DFT results

Crystal & Symmetry & Case & Theory & Remark & Result \\
\hline
unpassivated clean AlSb(110) surface & - & reaction CCl4(g) → CCl3* + Cl* (dissociative adsorption; CCl3 goes to the Sb atom and Cl to the Al atom) at two bonded surface atoms (bare Al and bare Sb), in-plane supercell area 1.61 nm² & r²SCAN+rVV10 & - & d(C-Sb) of the new bond, product 2.24 Å; d(Cl-Al) of the new bond, product 2.13 Å \\
CH3* → CH2* + H* reaction on CH3-precovered (7.7 CH3/nm²) CoAl(110) with Al/Co termination & - & slab cell with a surface area of 0.91 nm² & RPBE//rev-vdW-DF2 & not checked against measurements; the program warned about an electronic state & ΔE of reaction with adsorbates at infinite separation 0.21 eV \\
oxygen vacancy (V_O) in the vicinity of the GeO2/Ge(110) interface & - & 0.6 Å from interface 1 in a-GeO2, coordinated by 2 Ge & HSE06 hybrid DFT & one site in one model; this method missed its lab check & disproportionation energy U_eff for 2 D^q → D^(q+1) + D^(q−1), q = +1 -0.33 eV \\
overall reaction W(CO)6 (g) + 3O2 (g) → W (s) + 6CO2 (g) & - & - & optB88-vdW//rev-vdW-DF2 & this method missed its lab check, putting depositions too far uphill & reaction energy (electronic) -13.91 eV; free energy of reaction, ΔGr, at 200 °C and a partial pressure of 1 bar for each gas -14.59 eV; free energy of reaction, ΔGr, at 300 °C and a partial pressure of 1 bar for each gas -14.75 eV; free energy of reaction, ΔGr, at 400 °C and a partial pressure of 1 bar for each gas -14.92 eV \\
α-quartz SiO2(10-10) with 7.6 vicinal silanols per 100 Å² & - & etch step (*O)3SiF + HF(g) + HF(g) → (*O)2SiF2 + *OH + HF(g) (HF breaking the Si-O back bond, with a second HF as the proton's relay), A_cell = 1.31 nm² & r²SCAN+rVV10 & the reference surface relaxed to a lower form; charges from the smooth valence density & Bader charge of the reacting O atom at the transition state -1.55 e; Bader charge of the reacting Si atom at the transition state 3.26 e \\
reaction C2* → 2 C* on Al-terminated D023-ZrAl3(110) & - & - & rev-vdW-DF2 & - & TS bond distance of the cleaving C–C bond 2.37 Å; ν_imag of the transition state (magnitude, slab frozen) 372 cm-1; q_ads(TS), net Bader charge -4.36 e; ZPE difference between transition state and initial state -0.06 eV \\
HfZrO4 & Pc & N on O's site next to Sr on Hf's site, polar orthorhombic phase, Hf and Zr in alternate (001) planes, charge +2, spin 1/2, on the O site with 2 Hf and 1 Zr at a mean 2.11 Å, about C1 symmetry, nucleus: Zr with 6 O at 1.99 to 2.48 Å and 1 N at 2.23 Å, 2.23 Å from the atom with the most spin & DD-PBE0 on HSE06 geometries & - & e²qQ/h (⁹¹Zr) 72.3 MHz; N↑ − N↓ in the atom's Voronoi cell 0.018 electrons \\
a 6-atom Zn cluster on TiN(111), with a full layer of O in the places of the next N & - & lowest heaped or upright form & r²SCAN+rVV10 & an idealized termination & minimum Zn–Zn distance within the cluster 2.34 Å; minimum distance to surface O atoms 1.90 Å; net Bader charge of the cluster 2.83 e; sum of the Hirshfeld spin moments of the cluster atoms 0.0 μB; adhesion energy from a single-point free-cluster reference at the supported geometry (positive if bound) 5.10 eV \\
single W adatom on the Cu_0.75Pt_0.25 top layer of Cu(100) & - & - & r²SCAN+rVV10 & a lower site may have been missed; the adatom is metastable, as it's lower once it enters or rearranges the surface; functionals disagree on its spin; the added element's arrangement is assumed & energy change for site exchange with a surface atom -1.533 eV \\
the gas-phase dissociative ionization e⁻ + LaCl2(NEt2) → LaCl2⁺ + NEt2 + 2 e⁻ & - & - & B2GP-PLYP-D3(BJ)//ωB97X-D3(BJ) & not checked against measurements & thermochemical threshold at 0 K 9.73 eV \\
clean m-ZrO2(-111) & - & C atom (in C4H9S; bonded to 3 H and C) of reacted BuSH (split into C4H9S (on Zr) and H (on O)), adsorbed at a surface density of 0.75 × 10¹⁴ per cm² & HSE06 ΔSCF on r²SCAN+rVV10 geometries & its lab check passed, but had no case like this; other products may be lower & C 1s core-level binding energy (CLBE, from the surface's pre-adsorption vacuum level, aligned to one measured peak) 289.90 eV \\
orthorhombic (Pca2_1) Hf0.5Zr0.5O2(001) ferroelectric capacitor with Ti-terminated TiN(111) electrodes at zero bias & - & 8 cation planes thick, ordered alloy, rock-salt TiN strained to fit the film, abrupt single-domain model, polarization counted from cubic fluorite, polarized from bottom to top, with one added H atom between cation planes 3 and 4 from the bottom, one per 79 Å², neutral cell & PBEsol on r²SCAN+rVV10 geometries & not checked against measurements; the film became distorted at an interface & incorporation energy of the added H relative to H2 at 0 K, uncorrected 1.72 eV \\
single Sn adatom on Cl-terminated Si(111) (one Cl per surface Si atom) & - & - & r²SCAN+rVV10 in VASP & this method missed its lab check on barriers; a lower route may have been missed; the adatom is metastable, as it's lower once it enters or rearranges the surface; may depend on the cell and k-mesh & hopping barrier along the easiest diffusion direction 0.429 eV \\
a-InGaO (In:Ga = 2:1) & - & O atom (neighbours Ga at 1.90 Å (which has 4 O), In at 2.10 Å (5 O), In at 2.21 Å (5 O)), undefected host, quenched structure no. 3, broadening width 1 eV, energies corrected to reproduce the experimental peak in ZnO & LAK with a full core hole on r²SCAN geometries & not checked against measurements; a learned potential made the glass & O K-edge XAS peak cross-section (1st of 2 peaks) 0.92 Mb; O K-edge absorption cross section at the 2nd of 2 peaks 0.79 Mb \\
[Rh(C3H4N2)(H2O)5]³⁺ complex in water & - & octahedral, singlet, ligand bound by 1 ring N, protonated at ring N; ligand, in any protonation state: pyrazole & ωB97M-V/SMD//B3LYP-D4 with no outer waters & - & ε_HOMO -10.146 eV; energy of the lowest unoccupied molecular orbital (which may be diffuse) -0.766 eV; solvation energy from a continuum solvent model -1859.6 kJ/mol; dipole moment about the center of mass 11.88 D \\
β-Si3N4(0001) terminated with 6.0 NH2 and 6.0 NH groups per nm² & - & reaction N-SiH2Me* + NH3 → N-SiHMe(NH2)* + H2 (co-reactant's ligand exchange; following N-H* + SiH3Me → N-SiH2Me* + H2; the grafted Si is bonded to one NH of the surface), A_cell = 1.50 nm² & r²SCAN+rVV10 & charges from the smooth valence density & Bader charge on the reacting Si atom in the transition state 2.88 e \\